1. orthorhombic Al₂Zr₅Sb (#69): DFT (LDA) mean density of states in a window of roughly ±0.4 eV centred on EF 1.160 states/eV per atom
2. monoclinic CuPd₂Sr₂Ge₃ (#6): DFT-PBEsol mean density of states in a window of roughly ±0.4 eV centred on EF 0.549 states/eV per atom